Computed values

Q: What does LDA give for FeCo₃S₄ (I4̄2m) (remark: doubtful: the cell and its end members may not have kept one structure)?
A: The mixing energy relative to FeS and CoS in the P4/nmm structure is -27.62 meV per atom.